We ran r²SCAN on orthorhombic LiSrBS3 [Pnma] and found that its density is 2.75 g/cc, its ΔE vs. competing phases is -4 meV atom⁻¹ and its energy of cohesion is 4.52 eV/atom.